Computed values

Pt1 Rh1 W1 (No. 44) / DFT-r2SCAN / incompressibility 312 GPa
B2 O7 Si2 (No. 31) / DFT-r2SCAN / incompressibility 89 GPa
Sc2 Se1 Si1 (No. 141) / r2SCAN+rVV10 / incompressibility 84 GPa
Ge4 Ni3 Zn3 (No. 229) / DFT-r2SCAN / incompressibility 116 GPa
Er7Ga2Si6 (Immm) / r2SCAN+rVV10 / incompressibility 99 GPa
B9 C2 N9 (No. 160) / DFT-PBEsol / incompressibility 390 GPa
CdZn2WN4 (Pmn21) / DFT-r2SCAN / incompressibility 150 GPa
Fe1 O8 Ta1 Ti2 (No. 65) / r2SCAN+U / incompressibility 229 GPa
GdAlNb2O6 (Ima2) / DFT-r2SCAN / incompressibility 172 GPa
Mn4Co8ZnGaSn2 (P4/mmm) / DFT-r2SCAN / incompressibility 159 GPa
Ni1 O4 Sr3 (No. 139) / r2SCAN+rVV10 / incompressibility 108 GPa
As2TeSe2 (C2/m) / r2SCAN+rVV10 / incompressibility 27 GPa
Li5Sr2Mg2O2F9 (P21/m) / DFT-r2SCAN / incompressibility 81 GPa
Bi1 Nd2 (No. 139) / r2SCAN+rVV10 / incompressibility 58 GPa
ZnGa2GeP4 (I-42m) / DFT-r2SCAN / incompressibility 86 GPa
B2 Ta2 W1 (No. 127) / DFT-r2SCAN / incompressibility 306 GPa
Be1 Cu2 Ge1 S4 (No. 82) / DFT-r2SCAN / incompressibility 89 GPa
Au2 Ca1 Sc1 (No. 225) / DFT-PBEsol / incompressibility 86 GPa
B9 Re3 Ru2 Tc1 (No. 156) / DFT-r2SCAN / incompressibility 338 GPa
ZrW2N4 (Pbcn) / DFT-r2SCAN / incompressibility 277 GPa
Al15 P11 Si3 (No. 25) / DFT-r2SCAN / incompressibility 85 GPa
B4 Mg1 N2 Sc2 Ti1 (No. 160) / DFT-r2SCAN / incompressibility 194 GPa
corundum-type Ti2O3 (No. 167) / DFT-PBEsol / incompressibility 232 GPa [experiment: bulk modulus 206.1 GPa (α-Al2O3 type, 300 K, isothermal, Hill average of single-crystal constants, ultrasonic pulse)]
Hg1 Mn2 O9 Sr4 (No. 150) / r2SCAN+U / incompressibility 110 GPa